Compound & Space group & Theory & CBM effective mass [mₑ] \\
\hline
YVN2 & P63/mmc & DFT-r2SCAN & 1.80 \\
monoclinic LiThBr₅ & C2/c & r2SCAN+rVV10 & 24.00 \\
C$_{13}$H$_{10}$AgF$_3$N$_4$O$_3$S & P-1 & r2SCAN+rVV10 & 1.30 \\
AlCo$_2$O$_4$ & Imma & r2SCAN+U & 0.97 \\
ZnCe$_2$SrN$_4$ & Cmcm & DFT-r2SCAN & 10.00 \\
SnPuCsTe$_3$ & P2$_1$/m & r2SCAN+rVV10 & 23.00 \\
BeCu$_2$SiS$_4$ & I-42m & DFT-r2SCAN & 0.56 \\
Ba$_2$PO$_3$N & Pnma & DFT-r2SCAN & 1.60 \\
V$_5$Mn$_7$O$_{16}$ & P2$_1$/c & r2SCAN+U & 2.20 \\
RbAlSiO4 & Pna21 & DFT-r2SCAN & 0.47 \\
AgCa$_3$O$_4$ & Cmmm & DFT-r2SCAN & 3.40 \\
WLi$_2$SiN$_4$ & I-4 & DFT-r2SCAN & 0.96 \\